r2SCAN+rVV10 gives silver indium disulfide (AgInS₂) (P3m1) a real part ε1 of the complex permittivity for 633 nm light of 6.9 and an ε2 at 633 nm of 1.5.